Computed values

- T′-La2CuO4, Nb atom occupying a La lattice site, 1 in 10: vdW-DF3-opt2 (remark: doubtful: it includes the strain energy of another functional's geometry) substitution energy 0.7 eV
- Ga2AlPAs2 (C2), Pb atom occupying an Al lattice site, 1 in 6: DFT-HSE06 (remark: doubtful: it includes the strain energy of another functional's geometry) substitution energy 2.7 eV
- BaRh2P2 (I4/mmm), Ni substituting for Rh, 1 in 10: MACE-MPA-0 (machine-learned potential) substitution energy 0.5 eV
- ordered PtS0.75Te1.25 (P3m1), Br atom occupying a Te lattice site (site 2 of 5), 1 in 20: r2SCAN+rVV10 substitution energy 0.4 eV
- ordered NbAs0.5P0.5 (P1), Mo atom occupying a Nb lattice site (site 1 of 4), 1 in 12: DFT-r2SCAN substitution energy 1.0 eV
- ZrSSe (P3m1), Cl atom occupying a Se lattice site (site 5 of 5), 1 in 15: r2SCAN+D3(BJ) substitution energy -0.7 eV
- Ti2AlN (P6_3/mmc), Co atom occupying a Ti lattice site, 1 in 16: DFT-r2SCAN substitution energy 2.6 eV
- Mg2Cu3P (P6_3/mmc), Au atom occupying a Mg lattice site, 1 in 12: PET-OMat-S (machine-learned potential) substitution energy 0.1 eV